Simulation summary

Task: estimate the AMSET without the carriers' screening of phonons (r²SCAN's bands fitted to HSE06's, with spin-orbit coupling) result for monoclinic NaCuSe₂ in P2₁/c (temperature: 600, bands: hse06, carriers: electrons, doping: 19).
Answer: thermoelectric power from AMSET for 10¹⁹ electrons/cm³ at 600 K -352 μV/K, n-type PF_max at 600 K calculated with AMSET 9.8 μW/(cm K²), AMSET power factor at 600 K and optimal electron doping along the most favourable axis 16.1 μW/(cm K²), thermoelectric power factor (PF) anisotropy ratio, best/worst axis, with electron doping optimised for the best axis (AMSET, T = 600 K) 2.7 and peak n-type ZT at 600 K with an assumed lattice thermal conductivity 0.41

Q: What does AMSET, without screening, in r²SCAN with spin-orbit coupling give for monoclinic Zn₂Sn₂Sb₃P in C2 (temperature: 600, carriers: electrons, doping: 19)?
A: The thermoelectric power from AMSET for 10¹⁹ electrons/cm³ at 600 K is -240 μV/K.